{"compound": "Mo(110) (clean surface)", "system": "reaction MoCl5 → MoCl4* + Cl* at a full inhibitor layer of acetone (bound by acetone → C3H5O* + ½ H2; 4.6 per nm²), less one molecule per cell,, 1.54 nm² of surface per supercell", "method": "rev-vdW-DF2//r²SCAN+rVV10", "remark": "not checked against measurements; other bonds change too; the inhibitors move aside, over an unknown barrier", "reaction energy from the separated reactants to the adsorbed products [eV]": -3.73}
{"compound": "the reaction CF4* → CF3* + F* on Ir(111)", "method": "optB88-vdW//rev-vdW-DF2", "remark": "the same calculation in rev-vdW-DF2 missed its lab check", "activation energy from the adsorbed reactant [eV]": 1.98, "transition-state level on the energy profile, with the gas-phase reactant as zero [eV]": 1.75}
{"compound": "interstitial N at the coherent interface of C54 TiSi2(001) with O-terminated α-quartz SiO2(0001)", "system": "most stable site, one solute atom per 0.59 nm², matched at 1:1 surface cells, rotated by 0.1°, SiO2 strained by -2.9% and -3.4%, with a the shortest axis and c the longest", "method": "r2SCAN meta-GGA", "remark": "an idealized interface, with no sites tried inside the SiO2", "minimum N-Si distance from the solute [angstrom]": 1.70, "minimum N-Ti distance from the solute [angstrom]": 1.99, "N solute charge from Bader analysis [e]": -2.20, "atomic volume of the N solute (Voronoi) [Å3]": 10.7}
{"compound": "gaseous NiCl(NMe3)", "system": "name: chloro(trimethylamine)nickel", "method": "ωB97M-V//ωB97X-D3(BJ)", "remark": "not checked against measurements; an electronic state is unsure", "adiabatic IP [eV]": 7.47}
{"compound": "the aqueous equilibrium [Cu(H2O)4]⁺ + H2NSO3⁻ ⇌ [Cu(H2NSO3)(H2O)3] + H2O", "system": "ligand, in any protonation state: sulfamate", "method": "DLPNO-CCSD(T)/CBS//B3LYP-D4 plus ωB97M-V/SMD solvation with no outer waters", "remark": "the same calculation in ωB97M-V/SMD missed its lab check; the method's mean absolute error on like measurements is 9.5 log units", "log stability constant (log₁₀ K) at 25 °C": 4.0}
{"compound": "the gas-phase reaction PH2Me → PH2 + Me", "method": "ωB97M-V//PBE0-D3(BJ)", "bond dissociation enthalpy (BDE) at 298 K [kJ/mol]": 304.6, "reaction Gibbs free energy at 298 K and 1 bar [kJ/mol]": 260, "reaction Gibbs free energy at 500 K and 1 bar [kJ/mol]": 229, "reaction Gibbs free energy at 700 K and 1 bar [kJ/mol]": 198}
{"compound": "Al2O3 with an amorphous structure", "system": "one He atom, at one cell's limiting aperture, a ring window of 4 Al and 4 O atoms, centered 1.82 Å from the closest atom of the undeformed glass, nearest contact He–O 1.96 Å", "method": "transition-state theory on r²SCAN+rVV10", "remark": "not checked against measurements; a learned potential made the glass; uncertain by an order of magnitude or more; a real film may be far more permeable", "log10 P at 25 °C for that cell (dilute-gas permeability P in mol/(m·s·Pa))": -48.3, "log10 P at 200 °C for that cell (dilute-gas permeability P in mol/(m·s·Pa))": -35.5, "log10 P at 400 °C for that cell (dilute-gas permeability P in mol/(m·s·Pa))": -29.0}
{"compound": "reaction Ir(CH3C(O)CHC(CH2)O)(acac)2* → Ir(acac)2* + CH3C(O)CHC(CH2)O* on Al/Ir-terminated IrAl(110)", "system": "acac: acetylacetonate", "method": "r²SCAN+rVV10//rev-vdW-DF2", "remark": "this method puts whole depositions too far uphill", "ΔE_r (each adsorbed species calculated separately) [eV]": -1.00}
{"compound": "adsorbate-free TiN(100) versus a-Si3N4 with coverages of 4.3 NH2 nm⁻² and 4.3 NH nm⁻²", "system": "initial uptake of RuO4 after the inhibitor pyridine (100 Pa; a full layer wherever it stays), precursor pressure of 10 Pa", "method": "transition-state theory on rev-vdW-DF2//r²SCAN+rVV10 (no better than guessing on published processes)", "remark": "this method missed its lab check on sticking probabilities; first steps on ideal surfaces, not a film's selectivity; one patch of a glass that a learned potential made; the limits are for a further step that takes 1 s or no time; the slab has a lower form; this approach missed its lab check on selectivity; uptake on TiN(100) may be too high", "lower bound on log10 of the TiN(100):Si3N4 uptake-rate ratio at 350 °C": 7.8, "upper limit of log10 of the uptake rate on TiN(100) over that on Si3N4 at 350 °C": 10.1}
{"compound": "As1 Hg1 Pd5", "space_group": "P4/mmm", "system": "structure optimized with r2SCAN", "method": "LAK", "mean Fermi velocity v_F [×10⁵ m/s]": 7.22}
{"compound": "cubic indium(III) oxide", "system": "gallium dopant on an indium site next to a nitrogen dopant on an oxygen site, charge -1, C1 symmetry, local vibrational mode: the only one", "method": "PBEsol at r²SCAN's lattice", "remark": "its lab check passed, but had no case like this", "harmonic vibrational frequency [cm^-1]": 671}
{"compound": "loss of one H atom from adsorbed CH2NH2 to the surface, forming CHNH2* and H*, on Al-terminated RuAl(100)", "method": "optB88-vdW//rev-vdW-DF2", "remark": "not checked against measurements", "ΔE_r (each adsorbed species calculated separately) [eV]": 1.13}
{"compound": "silicon", "space_group": "Fd-3m", "system": "(111) cleavage with Bi replacing Si atoms at the fracture plane, Γ_Bi = 1.95 nm⁻² (1 per 4 primitive 2D cells), cell charge q = 0, cleaved between atomic planes spaced by 2.36 Å", "method": "r²SCAN+rVV10 on r²SCAN geometries", "remark": "not checked against measurements; may depend on the slab's thickness; less certain, as the guest may lift the face's reconstruction", "change in relaxed work of separation per Bi atom (bulk-to-surface segregation energy, negative if embrittling) [eV]": -2.19, "relative change in relaxed work of separation with respect to the pure crystal [%]": -20.8, "relaxed W_sep (total for the two surfaces) [J/m2]": 2.61}
{"compound": "hydrogen-covered silicon (001)-2×1 surface with a single subsurface germanium atom immediately under the reacting site", "system": "reaction SiH4(g) + H* → SiH3* + H2(g) (exchange with a surface group; the molecule's Si atom gives one of its own H atoms to the leaving group, and takes the surface's) at a surface Si atom, slab model with a 2.36 nm² lateral cell", "method": "r²SCAN+rVV10", "d(Si–Si) at the TS (bond formed) [angstrom]": 3.70, "d(Si–H) at the TS (bond formed) [angstrom]": 2.83, "d(H–H) at the TS (bond formed) [angstrom]": 1.15, "TS bond length r(Si–H), shortest of 3 bonds broken in the reaction [angstrom]": 1.50, "length of the longest of 3 scissile Si–H bonds in the TS geometry [angstrom]": 1.65, "lower bound on the magnitude of the imaginary frequency at the transition state [cm^-1]": 1052}
{"compound": "amorphous InGaZnO4 surface with OH at an areal density of 6.9 nm⁻²", "system": "surface Zn atom (bonded to H and 3 O; 3.4 Å below the adsorbate-free surface's top heavy atom) beside intact adsorbed SiHCl3, coverage 0.86 × 10¹⁴ cm⁻²", "method": "HSE06 ΔSCF on r²SCAN+rVV10 geometries", "remark": "its lab check passed, but had no case like this; one small patch, and a learned potential made the glass; the surface is metastable, as it has a lower form; its calibration, in a metal, may not carry over; at best metastable, as a reacted form is lower; a bond of the surface opens", "E_B(Zn 2p3/2) (adsorbate-free surface E_vac = 0, calibrated to one experimental line) [eV]": 1026.21}
{"compound": "lead(II) sulfide", "space_group": "Fm-3m", "experimental value": "band gap = 0.41 eV (cubic, 298 K)", "method": "r2SCAN meta-GGA", "remark": "on a k-mesh that may miss the band edges", "calculated band gap energy E_g [eV]": 0.71}
{"compound": "the reaction CH3NHCH* → CH3NHC* + H* on Cu(111)", "method": "optB88-vdW//rev-vdW-DF2", "remark": "not checked against measurements", "ΔE_r (each adsorbed species calculated separately) [eV]": 0.14}
{"compound": "a-InGaZnO (In:Ga:Zn = 3:1:2)", "system": "In atom (neighbours O at 2.13, 2.18, 2.19 and 2.41 Å; H at 1.77 Å; nearest metal Zn at 3.23 Å; 1.77 Å from the defect) at an O vacancy holding one H (charge -1; as H on metal; the missing O was bonded to 2 In and 1 Ga; nearest metals In at 2.0 Å, In at 2.3 Å, Ga at 2.4 Å, Ga at 3.0 Å and Zn at 3.5 Å)", "method": "HSE06 on r²SCAN geometries", "remark": "such values missed their lab check, which had only other elements; a learned potential made the glass; metals trap two of the electrons, and in HSE06 such forms are almost never as stable as charge +1; the sign means little, as η is near 1", "nuclear quadrupole interaction constant C_Q(¹¹⁵In) [MHz]": 215, "electric field gradient asymmetry parameter": 0.95}
{"compound": "amorphous SiO2 with 4.1 F per nm²", "system": "ligand transfer F* + SiHCl(CH3)2 → Cl* + SiHF(CH3)2, which hands Cl to a top Si atom (originally bonded to 3 O and 1 F), 1.45 nm² cell", "method": "rev-vdW-DF2//r²SCAN+rVV10", "remark": "not checked against measurements; one patch of a glass that a learned potential made", "adsorption energy of the unreacted molecule (negative = exothermic) [eV]": -0.40, "reaction energy from the separated reactants to the separated products [eV]": 0.16, "energy of reaction from the isolated reactants to the adsorbed products, without desorption [eV]": -0.02, "product desorption energy [eV]": 0.19}
{"compound": "gas-phase dissociation GaMe2(NHtBu)⁺ → GaMe(NHtBu)⁺ + CH3", "method": "ωB97M-V//ωB97X-D3(BJ)", "remark": "not checked against measurements", "ΔE_diss(0 K) [eV]": 1.42}
{"compound": "B-substituted Ga0.75Sc0.25N in the layered hexagonal phase, kept flat, with B at 2.08% cation-site occupancy", "system": "zero pressure, one Ga35Sc12BN48 SQS", "method": "r²SCAN+rVV10", "volume per cation site [Å3]": 22.98, "lattice constant ratio (c/a)": 1.361}
{"compound": "gas-phase reaction Al(CH3CH(CH2)CH3)3 → AlH(CH3CH(CH2)CH3)2 + CH3C(CH2)CH3", "method": "CCSD(T)//PBE0-D3(BJ)", "remark": "the same calculation in ωB97M-V missed its lab check", "enthalpy of reaction at 298 K [kJ/mol]": 103.5}
{"compound": "C-type yttria", "system": "yttrium vacancy, q = +1, S = 1, 6-coordinate Y site, mean Y–O distance 2.28 Å, near-C1 symmetry", "method": "r²SCAN on HSE06 geometries", "remark": "the state is in doubt", "combined contribution of all oxygen atoms to the net spin magnetisation [electrons]": 2.03, "combined contribution of all yttrium atoms to the net spin magnetisation [electrons]": -0.03}
{"compound": "bare rutile SnO2(110)", "system": "ordered monolayer of the thiol C12H26S (R-SH → RS* + H*, R = dodecyl, H* on a surface anion), 3.11 molecules per nm², 2 per cell", "method": "BEEF-vdW on rev-vdW-DF2 geometries", "remark": "not checked against measurements; sensitive to the slab's thickness", "monolayer formation energy per molecule from the uncoated substrate and the vapor (negative values favorable) [eV]": -2.20}